First-principles data

Formula; Method; Ev(NaMgF3) - Ev(SrBi2Ta2O9) [eV]; Ec(NaMgF3) - Ec(SrBi2Ta2O9) [eV]
NaMgF3(010) (Pnma)/SrBi2Ta2O9(100) (Cmc2_1) heterointerface; r²SCAN+rVV10 with HSE06 band edges; -2.03; 3.84